According to r²SCAN+rVV10, Au₃K₃Sb₂ (space group R3̄m, No. 166) has an enthalpy of formation of -0.51 eV per atom. According to a learned potential, harmonic, on a structure that the potential relaxed and DFT didn't, NaSn2(AsO4)3 (space group R-3c) (element: Sn) has a lowest zone-center optical phonon frequency (MLIP, imaginary shown as negative) of -70 1/cm, a maximum phonon frequency at Γ from a machine-learned interatomic potential (no NAC) of 1054 1/cm, a minimum phonon frequency over cell-doubling q-points with a machine-learned interatomic potential (negative values denote imaginary frequencies) of -33 1/cm, a most negative phonon frequency (MLIP, 0 if no imaginary modes) of -70 1/cm and a highest phonon frequency from a machine-learned interatomic potential of 1084 1/cm.